Calculated properties

Within r2SCAN on HSE06 geometries, the C-Mg pair (C_Al–Mg_Al) in alpha-aluminium oxide (R-3c) (charge +2, spin 1, about C1 symmetry) is found to have a summed spin population Σρ(Al) of -0.03 electrons, a summed spin population Σρ(C) of 0.00 electrons, a summed spin population Σρ(Mg) of 0.00 electrons and a summed spin population Σρ(O) of 2.03 electrons.
Within r2SCAN on HSE06 geometries, the Si-Ti pair (Si_Al–Ti_Al) in wurtzite aluminium nitride (charge 0, spin 1, about C1 symmetry) is found to have a summed spin population Σρ(Al) of 0.17 electrons, a summed spin population Σρ(N) of 0.26 electrons, a summed spin population Σρ(Si) of 0.02 electrons and a summed spin population Σρ(Ti) of 1.55 electrons.
Within r2SCAN on HSE06 geometries, the Al-B pair (Al_Si–B_Si) in 4H-carborundum (4H polytype, charge -1, spin 1/2, on the hexagonal site of Si and the quasi-cubic site of Si, about Cs symmetry) is found to have a summed spin population Σρ(Al) of 0.01 electrons, a summed spin population Σρ(B) of 0.00 electrons, a summed spin population Σρ(C) of 0.95 electrons and a summed spin population Σρ(Si) of 0.04 electrons.